PBEsol run on HgBa2CuO4 in P4/mmm, V_O^{0} (5-fold site), 32 atoms per supercell finished: density of states N(E) averaged over approximately E_F ± 0.4 eV = 0.114 states/eV per atom
r2SCAN run on HfZrCN in P3m1, W substituting for Zr, 11.1% W finished: density of states N(E) averaged over approximately E_F ± 0.4 eV = 0.283 states/eV per atom
PBEsol run on Ta4Nb3MoC6 in Pm finished: density of states N(E) averaged over approximately E_F ± 0.4 eV = 0.324 states/eV per atom, mixing energy relative to Ta2Nb2C3 and Ta2Mo2C3 in the R3m structure = -42.97 meV per atom
PBEsol run on CuAlTe2 in R-3m, H_i^{0}, 28 atoms per supercell finished: density of states N(E) averaged over approximately E_F ± 0.4 eV = 0.359 states/eV per atom
PBE run on RhLiPb4 in I422 finished: density of states N(E) averaged over approximately E_F ± 0.4 eV = 0.473 states/eV per atom
PBEsol run on Zr2CN in R-3m finished: density of states N(E) averaged over approximately E_F ± 0.4 eV = 0.255 states/eV per atom
r2SCAN+rVV10 run on Pt3Pd2 in C2/m, Ni_Pd, 1-in-12 replacement (remark: doubtful) finished: density of states N(E) averaged over approximately E_F ± 0.4 eV = 1.299 states/eV per atom, spin polarisation near the Fermi level = -13.62 %
LDA run on WMo2C3 in P-6m2, H_i^{0}, 24 atoms per supercell finished: density of states N(E) averaged over approximately E_F ± 0.4 eV = 0.175 states/eV per atom